HSE06 run on PtCu6In (P-6m2, hexagonal) finished: calculated band gap Eg = 0.0 eV
LDA run on MnAuSe4 (P2/m, monoclinic), parallel spins finished: near-Fermi-level density of states (DOS, window half-width ≈ 0.4 eV) = 0.429 states/eV per atom, spin polarisation of the electronic states near the Fermi level = -49.93 %, maximum spin magnetic moment on a single atom = 2.069 Bohr magnetons
mBEEF run on MnRuI6 (C2/m, monoclinic) finished: net magnetic moment μ = 0.8 Bohr magnetons per atom
TASK run on thoreaulite (Ta2SnO6), external pressure of 20 GPa finished: calculated band gap Eg = 2.0 eV
HSE06 run on TaW6Ti (P4/mmm, tetragonal) finished: volume per atom = 16 Å³/atom
WC run on TiFe4In (F-43m, cubic), +2.4% biaxial strain in (111), no Poisson relaxation (remark: doubtful) finished: near-Fermi-level density of states (DOS, window half-width ≈ 0.2 eV) = 0.644 states/eV per atom, spin polarisation of the electronic states near the Fermi level = 13.71 %, maximum spin magnetic moment on a single atom = 1.892 Bohr magnetons
mBEEF run on TaIr2 (Fd-3m, cubic), in the TaCo2 lattice finished: near-Fermi-level density of states (DOS, window half-width ≈ 0.2 eV) = 0.795 states/eV per atom
LDA run on ScGe2SbTe5 (P3m1, trigonal) finished: direction-averaged hole mass mh (harmonic mean) = 0.202 m_e
HSE06+D3 run on TePCl (P3m1) finished: volume per atom = 25 Å³/atom
MACE-MPA-0 (machine-learned potential) run on TiMo4 (C2/m, monoclinic) finished: formation energy per atom = -0.1 eV atom⁻¹
HSE06 run on Mn5SeTe4 (I-4m2), on the lattice of Cd5SeTe4 finished: bulk elastic modulus = 31 GPa
r2SCAN+SOC run on PtAl4Sn (P4/mmm) finished: formation energy per atom = -0.4 eV atom⁻¹
HSE06+D3 run on CCl2F2 (Fdd2, orthorhombic) finished: first-shell Cl bond distance (max.) = 1.741 Å
TPSS run on PtSi2 (Pnnm) finished: near-Fermi-level density of states (DOS, window half-width ≈ 0.2 eV) = 0.325 states/eV per atom
rVV10 run on ZrTeBrI (R3m, rhombohedral) (remark: doubtful: the cell is unstable against strain in DFT) finished: single-crystal elastic constant C11 = 30.72 GPa, single-crystal elastic constant C12 = 86.11 GPa, single-crystal elastic constant C13 = 14.78 GPa, single-crystal elastic constant C33 = 25.81 GPa, single-crystal elastic constant C44 = 6.04 GPa
WC run on Al2MoO6 (P-31m, trigonal) finished: volume per atom = 9 Å³/atom
vdW-DF-cx run on C6H12 (P21/c), at 1 GPa (remark: doubtful: the result may have an error that comes from the set-up or the analysis) finished: electron effective mass m* = 1.46 m_e
HSE06+D3 run on TlGaSSe (P6_3mc, hexagonal), ε = +3.6% along [11-20], all other strain components zero finished: average distance from each atom to its closest neighbor = 2.518 Å, shortest center-to-vertex distance in the Ga coordination polyhedron = 2.394 Å, first-shell Ga bond distance (max.) = 2.625 Å
LAK run on Ga4Al2N5P (Cm) finished: strong optical absorption onset E_onset at 10 μm⁻¹ = 4.071 eV, reflectance (589 nm) = 17.78 %, index of refraction n for 589 nm light = 2.458, k at 589 nm = 0.008, index of refraction n for 193 nm light = 2.919, k at 193 nm = 1.269
HSE06 run on Sr2Ni6Sn (C2/m, monoclinic) finished: volume per atom = 17 Å³/atom
HISS run on WCr2PtC (P4/mmm, tetragonal), (001) plane strained biaxially by +1% finished: net magnetic moment μ = 0.1 Bohr magnetons per atom
r2SCAN+rVV10 run on CBrN (P4/nmm, tetragonal) finished: direction-averaged hole mass mh (harmonic mean) = 1.928 m_e
HSE06 run on Sr3MoO6 (P21/c), +2% biaxial strain in the (100) plane, other dimensions held finished: calculated direct gap Eg,dir = 3.797 eV
PBEsol+DMFT run on FeCo5 (Cmmm, orthorhombic) finished: maximum dynamically screened moment of a d shell in the paramagnetic state = 2.011 Bohr magnetons, largest instantaneous d-shell moment m_inst = 2.490 Bohr magnetons